Calculated properties

Within r²SCAN + a Boltzmann size-effect model, L12 Al3Zr [Pm-3m] ((001) top surface, current in that plane and perpendicular to [100], single crystal with fully diffuse surfaces) (remark: not checked against measurements; its bulk resistivity comes from a calculation that missed its lab check) is found to have a ρ(295 K) of a square wire, w = h = 5 nm of 29.1 μΩ cm, a ρ(295 K) of a square wire, w = h = 10 nm of 19.4 μΩ cm and a ρ(295 K) of a square wire, w = h = 20 nm of 14.4 μΩ cm.
Within DD-r²SCAN, C on O's site next to interstitial H in α-Al2O3 [R-3c] (in its lowest form at each charge) (remark: not checked against measurements) is found to have a (0/-1) acceptor level above the valence band of 4.87 eV, a dε(0/-1)/dP, referenced to the VBM of 10 meV/GPa and a pressure coefficient of the (0/-1) transition level relative to the conduction band, as depth below the CBM of 40 meV/GPa.
Within r²SCAN+rVV10, the etch step (*Ge)2(*GeCl)SiCl + Cl(g) → (*Ge)2SiCl2 + *GeCl• (Cl• breaking the Si-Ge dimer bond, from the Si side; Ge in place of three of the site's Si neighbours) on Si(100)-(2×1) passivated with one Cl per dimer atom (two per dimer) (surface area of 1.18 nm² per cell) (remark: without the halogen atom's spin-orbit coupling) is found to have a zero-point energy change upon adsorption prior to reaction of 0.01 eV.
Within DLPNO-CCSD(T)/CBS//B3LYP-D4 plus ωB97M-V/SMD solvation, OH⁻-induced rupture of the Si–Cl bond of SiH$_3$-Cl in aqueous media (extra explicit H2O: 3, etchant: 1 mol/L, pathway: direct, no adduct) (remark: this method missed its lab check; the change with temperature is unreliable; rough, as its top isn't a saddle) is found to have a common logarithm of the transition-state theory (TST) rate per bond per second in 1 molar etchant at 80 °C of 6.7.